First-principles data

1. reaction of AlFI2 with HI to form AlI3 and HF in the gas phase: ωB97X-D3(BJ) length of the reacting Al–F bond in the first reactant 1.64 Å, Mayer bond order of the reacting Al-F bond in the first reactant 1.14, Al Hirshfeld charge (first reactant) 0.50 e, length of the hydrogen–iodine bond that reacts in the second reactant 1.61 Å, Mayer bond order (MBO) of the reactive H–I bond in the second reactant 0.99
2. ligand-transfer intermediate in the gas-phase reaction MoF5 + AlI3 → MoF4I + AlFI2, doublet, with both the old and the new bonds: ωB97X-D3(BJ) Al-F bond distance (bond that forms during the reaction) 1.78 Å, Mayer bond order (MBO) of the Al–F bond created during the reaction 0.65
3. product complex for the gas-phase ligand-exchange reaction WH3F3 + AlH3 → WH4F2 + AlH2F, multiplicity: singlet: ωB97X-D3(BJ) Al-F bond distance (bond that forms during the reaction) 1.65 Å, Mayer bond order (MBO) of the Al–F bond created during the reaction 1.09